First-principles data

[DFT (LDA)] Ruddlesden-Popper Ba4Hf3O10, (001) film at 0% biaxial strain, space group I4/mmm, the ideal Ruddlesden-Popper cell's axes a ≤ b, single domain at 0 K and fixed strain (remark: not checked against measurements; its symmetry isn't settled): avg. static dielectric constant κ = 35.9, static k value in the film thickness direction = 25.6, static κ along the a axis = 41.0, static permittivity εb = 41.0, static permittivity parallel to the c axis = 25.6
[TASK] W on Ga's site near the interface of amorphous SiO2 on β-Ga2O3(-201), 2.6 Å into the β-Ga2O3 from interface 1 (remark: one site in one model): ε(+3/+2) above the β-Ga2O3 valence band maximum = 1.20 eV, ε(+2/+1) above the β-Ga2O3 valence band maximum = 2.30 eV, ε(+1/0) above the β-Ga2O3 valence band maximum = 3.26 eV
[transition-state theory on rev-vdW-DF2 with r2SCAN+rVV10's prefactor] Hf monomer on bare TiC(100) (remark: the same calculation in r2SCAN+rVV10 missed its lab check on barriers): k_hop per path along the easiest direction (T = 25 °C) = 6000 s⁻¹, k_hop per path along the easiest direction (T = 100 °C) = 410000 s⁻¹, k_hop per path along the easiest direction (T = 250 °C) = 5.1e+07 s⁻¹, k_hop per path along the easiest direction (T = 400 °C) = 7.5e+08 s⁻¹
[DFT (r2SCAN)] single interstitial Co atom in a-Y2O3, charge +1, mean over cells' lowest sites (remark: a learned potential made the glass): atoms-in-molecules (AIM) charge on Co = 0.61 e, total magnetic moment = 2 μ_B
[transition-state theory on r2SCAN+rVV10] Si-rich hydrogenated amorphous silicon nitride (a-SiN:H, 13 at.% H, Si52N56H16 supercell), reaction Si-H + HCl → Si-Cl + H2 of one molecule with one Si-H bond, at one 1.48 Å bond picked as typical, with the attacked Si bonded to 1 H and 3 N, and the leaving H to 1 Si (remark: not checked against measurements; the glass is a bond-switching model; no tunnelling or back reaction): log10 prefactor (s⁻¹, incl. ZPE term, 25 °C) = 13.4, log10(k/s⁻¹) at 400 °C, with the molecule already next to the bond = 0.2, log₁₀ of the pseudo-first-order rate constant per bond in s⁻¹, in equilibrium with gas at 1 bar and 400 °C = -4.0, log10 prefactor (s⁻¹, incl. ZPE term, 400 °C) = 13.2, log10(k/s⁻¹) at 900 °C, with the molecule already next to the bond = 5.7, log₁₀ of the pseudo-first-order rate constant per bond in s⁻¹, in equilibrium with gas at 1 bar and 900 °C = 0.4
[PBEsol on r2SCAN geometries] an extra W atom in amorphous Zr2Al2O7, Fermi level at mid-gap (remark: not checked against measurements; a learned potential made the glass): lowest-energy charge state = 5 e
[HSE06 (partly with r2SCAN force constants) + T-matrix and Boltzmann transport] wurtzite GaN (P63mc), Mn on Ga's site, charge +2, 2 unpaired electrons, no free-carrier scattering, 1e20 defects/cm³ (remark: the same calculation in r2SCAN missed its lab check on dopants that give free carriers; the defect's scattering is probably a little low; leaves out scattering by the defect's spin or reorientation; the change in the bonds probably reaches beyond the atoms calculated; from a small supercell, whose images affect the defect strongly): average phonon-defect scattering rate at 1 THz = 0.015 ns⁻¹, average phonon-defect scattering rate at 1.5 THz = 0.089 ns⁻¹, average phonon-defect scattering rate at 2 THz = 0.33 ns⁻¹, average phonon-defect scattering rate at 3 THz = 2.3 ns⁻¹, average phonon-defect scattering rate at 4 THz = 12 ns⁻¹, average phonon-defect scattering rate at 6 THz = 59 ns⁻¹
[ωB97X-D3(BJ)] gas-phase abstraction Mo((CH3)3CN)2(N(CH3)2)2 + CH3 → Mo((CH3)3CN)2(CH3NCH2)(N(CH3)2) + CH4: reacting C-H bond length in reactant 1 = 1.10 angstrom, Mayer bond index for the C-H bond that reacts in the first reactant = 0.95, Mo partial charge in the first reactant (Hirshfeld scheme) = 0.76 e, partial charge on the reacting carbon atom of the first reactant (Hirshfeld) = -0.07 e
[r2SCAN+rVV10] Pca2₁ ZrO2 with 6.25% La on cation sites, compensated by vacancies on 1.56% of O sites, clamped to the polar phase's (001) plane at +3% biaxial strain, in its own lowest orientation, one quasi-random Zr30La2O63 cell (remark: not checked against measurements): film energy relative to the polar orthorhombic phase (Pca2_1) film = -23.8 meV per formula unit
[HSE06 ΔSCF on r2SCAN+rVV10 geometries] bare monoclinic HfO2(-111), C atom (in C2H6N; bonded to 3 H and N; one of 2 alike) of the adsorbed product of the step SiH(NMe2)3 → SiH(NMe2)2* + NMe2*, coverage 0.76 per nm² (remark: not checked against measurements; the product may have lower forms): EB(C 1s) − EB(C 1s, C bonded to 3 H and N in gas-phase SiH(NMe2)3) = -1.10 eV
[r2SCAN on HSE06 geometries] C (Fd-3m), Be_C-V_C, charge -1, spin 1/2, about Cs symmetry, nucleus: C with 4 C at 1.51 to 1.55 Å, 1.51 Å from the atom with the most spin: Voronoi spin population of the atom = -0.006 electrons
[HSE06 ΔSCF on r2SCAN+rVV10 geometries] hydroxylated β-Ga2O3(010), with 5.8 terminal OH and 5.8 bridging OH per nm², Mo atom (in F6Mo; bonded to 6 F, and to O of the surface) of reacted MoF6 (split into F5MoO (with O from the slab, on Ga) and F (on Ga)), coverage 0.73 per nm² (remark: its lab check passed, but had no case like this; its calibration, in a metal, may not carry over; other products may be lower; less sure, as electrons probably drifted into a level that the hole pulls down; functionals disagree widely; less sure for a transition metal in a compound): Mo 3d5/2 binding energy (referenced to the vacuum level of the adsorbate-free surface, calibrated to one measured line) = 240.40 eV
[LC-ωPBE-D3(BJ)/SMD//B3LYP-D4] Si-H scission by HF2⁻ (aq., SiH(GeH3)(OH)-H cluster for SiGe), 3 further explicit waters, etchant at 1 mol/L, associative path (remark: this method missed its lab check): activation free energy at 25 °C (largest rise from the reactants or any earlier minimum) = 63.0 kJ mol⁻¹, log₁₀(k_TST/s⁻¹) per bond (25 °C, [etchant] = 1 M) = 1.8
[r2SCAN+rVV10] alpha-cristobalite SiO2 (101) surface carrying 4.9 × 10¹⁴ single silanols/cm², band of the C-C stretch of CH bonded to two C and Ru (mixed with the bend of CH bonded to two C and Ru; the higher in wavenumber of 2 such; 2 modes per cell) at the reacting site after the step O-H* + RuCpEt(CO)2 → O-Ru(C5H5)(CO)2* + C2H6, 1.6 nm² cell (remark: such values missed their lab check in r2SCAN+rVV10; the product may have lower forms): intensity-weighted band center in the harmonic approximation = 1377 cm^-1, harmonic frequency with H replaced by D = 1335 cm^-1
[optB88-vdW//rev-vdW-DF2] CO2* → CO* + O* on Si-terminated tetragonal WSi2(112) with 12.9 O/nm² preadsorbed, 1.24 nm² cell (remark: not checked against measurements; the surface itself rearranges; the layer rearranges into a higher form than its reference, and a lower one may exist; may include a further rebuilding of the surface): reaction energy E_rxn, non-interacting separate adsorbates = -0.58 eV
[rev-vdW-DF2] TiCl4/Al3Ti(110) (Al-terminated, Al precoverage 17.1 nm⁻²), 1.4 nm² cell (remark: includes a transfer of charge that depends on the cell, and is probably overstated): q_Bader(ads) = -0.42 e, work-function difference between the surface with and without the adsorbate = 0.45 eV, harmonic ν_max of the adsorbate = 473 cm^-1
[DD-r2SCAN] gallium arsenide GaAs, Be_Ga-V_As, net spin 0 μB at charge +2 and 1 μB at charge +1 (remark: one charge is never the lowest (negative U)): configuration coordinate displacement ΔQ for the +2/+1 transition = 5.00 amu^½ Å, maximum atomic displacement between charge states +2 and +1 = 0.33 angstrom
[hybrid DFT (HSE06)] InGaZnO4 (P2/m), N on O's site next to N on O's site, Ga and Zn ordered in rows, charge -1, spin 1/2, on the O site with 2 Ga and 2 Zn at a mean 2.03 Å and the O site with 2 Ga and 2 Zn at a mean 2.03 Å, about C1 symmetry, nucleus: N with 2 Ga at 1.91 to 1.94 Å and 1 Zn at 1.98 Å, part of the defect and with the most spin: p-orbital spin population in the atom's PAW sphere = 0.546 electrons
[hybrid DFT (HSE06)] an O vacancy holding two H in amorphous In-Ga oxide (In:Ga = 1:2), mean over sites (remark: a learned potential made the glass; not checked against measurements; only 4 of 8 sites gave a value; a larger cell would probably lower r2SCAN's barrier at some sites): lowest single-step barrier from two metal-bound H atoms to one metal-bound H and a hydroxyl in charge state 0 = 1.01 eV, minimum activation barrier for one-step recombination of two metal-bound H into H2 at charge 0 = 1.65 eV
[DFT (r2SCAN)] aluminum antimonide AlSb (F-43m), in tension along [110], other stresses relaxed (remark: on a k-mesh that may miss the band edges): computed E_gap (tensile strain = 27.5%) = 0.00 eV, computed E_gap (tensile strain = 30%) = 0.00 eV
[r2SCAN with HSE06 band edges] HfZrO4 (Cmmm), interstitial Au (remark: a further charge may be stable; a lower state may be missing; the carriers may be the host's own): q_max (stable charge states) = 5 e, lowest charge state that is stable = -1 e
[ωB97M-V with measured sublimation enthalpies] reaction Ir(C2H4)2(acac)(g) + 7 H2O(g) → Ir(s) + 9 CO(g) + 29/2 H2(g), acac: acetylacetonate (remark: this method missed its lab check): enthalpy of reaction at 298 K = 10.11 eV
[G0W0@r2SCAN + r2SCAN+rVV10 relaxation energies] ordered Mg0.75Cd0.25Te (P-43m), point defect Pb_Cd, an ordered alloy (remark: spin-orbit coupling matters here, and is left out; a charge may not be stable; the host's gap may be too narrow; not converged with the cell's size; not checked against measurements): (+/2+) double donor level above the valence band = 0.43 eV
[RPBE] intermetallic Al3Ni (Pnma), C_i-V_Ni (remark: not checked against measurements; a host atom left its site as it relaxed): relative formation energy of C (most stable site = 0) under extreme Al-rich conditions, at which a native defect forms at no energy cost = 0.00 eV, relative formation energy of C (most stable site = 0) under extreme Ni-rich conditions, at which a native defect forms at no energy cost = 1.27 eV, formation energy relative to the most stable C site, at the midpoint of the chemical potential range = 0.42 eV
[HSE06 (partly with r2SCAN force constants) + T-matrix and Boltzmann transport] zinc-blende ZnSe (F-43m), Al on Zn's site, charge +1, no free-carrier scattering, 1e20 defects/cm³ (remark: the same calculation in r2SCAN missed its lab check on dopants that give free carriers; the defect's scattering is probably a little low): phonon thermal conductivity at 200 K = 23.2 W/m-K, phonon thermal conductivity at 400 K = 11.2 W/m-K, phonon thermal conductivity at 600 K = 7.06 W/m-K
[LC-ωPBE-D3(BJ)/SMD//B3LYP-D4] cleavage of the Si-O bond at Si(CH3)2-O by the OH⁻ anion in water, low-κ organosilicate ring model Si(CH3)2O(SiH2O), 3 further explicit waters, etchant at 1 mol/L, direct path with no adduct (remark: this method missed its lab check): activation free energy at 25 °C (largest rise from the reactants or any earlier minimum) = 42.1 kJ mol⁻¹, log₁₀(k_TST/s⁻¹) per bond (25 °C, [etchant] = 1 M) = 5.4
[DFT (r2SCAN)] osmium silicide OsSi (Pm-3m), free-standing [111] NW (diameter 0.44 nm), 6 atoms per repeat, as Os3Si3 (remark: magnetic here, unlike the bulk, perhaps spuriously): mean bond-length relaxation (d_relaxed − d_ideal)/d_ideal from the ideal cut = -3.1 %, maximum internuclear distance across the wire = 2.5 angstrom
[r2SCAN+rVV10 on rev-vdW-DF2 geometries] bare θ-TaN(0001), ending in Ta, ordered monolayer of the amine C6H7N (R-NH2 → RNH2*, R = phenyl), 4.48 molecules per nm², 2 per cell (remark: not checked against measurements; the uncoated surface has a lower, rebuilt form; a ring has leant over, and binds through its carbons): grafting energy per molecule from the vapour onto the ungrafted surface (favourable when negative) = -2.52 eV
[r2SCAN+rVV10] hydroxylated alpha-Al2O3 (0001) carrying 15.3 × 10¹⁴ bridging OH/cm², band of the Mo-O stretch of O bonded to Al and Mo (one mode per cell) at the reacting site after the step O-MoF5* + H2O → O-MoF4(OH)* + HF (earlier: MoF6 binds at O-H and loses F as HF), 1.4 nm² cell (remark: not checked against measurements; the product may have lower forms): IR band intensity per simulation cell (electric field along the surface normal) = 150 km/mol
[DFT (PBEsol)] Mn substituting for Al at the coincidence interface of RuAl(110) with Ti(0001), one solute atom per 1.26 nm², matched at 10:18 surface cells, rotated by 5.3°, Ti strained by -2.2% and -4.2% (remark: the same calculation in r2SCAN missed its lab check; an idealized interface, with no sites tried inside the Ti; a lower structure may exist; a lower, rearranged form isn't counted; the conductor would break within itself first): Rice-Wang embrittlement energy per solute atom, signed negative for embrittlers and positive for cohesion enhancers, solute ending up on the RuAl fracture surface = -0.12 eV
[DD-RSH-CAM] ordered Ga0.875Al0.125As (F-43m), point defect Li_Al, an ordered alloy: nearest-neighbour distance dNN of Li (neighbour: As), charge -1 = 2.39 angstrom, displacement of Li from the lattice site in charge state -1 = 0.08 angstrom
[transition-state theory with Eckart tunneling on PBE0-D3(BJ)//ωB97X-D3(BJ)] gas-phase reaction In(CH3)2Cl + HCl → In(CH3)Cl2 + CH4 (remark: the same calculation in ωB97M-V missed its lab check on rates): decadic logarithm of the reaction rate constant in cm³ per molecule per second at 100 °C in the high-pressure limit = -16.5, decadic logarithm of the reaction rate constant in cm³ per molecule per second at 200 °C in the high-pressure limit = -15.8, decadic logarithm of the reaction rate constant in cm³ per molecule per second at 300 °C in the high-pressure limit = -15.3, decadic logarithm of the reaction rate constant in cm³ per molecule per second at 400 °C in the high-pressure limit = -14.9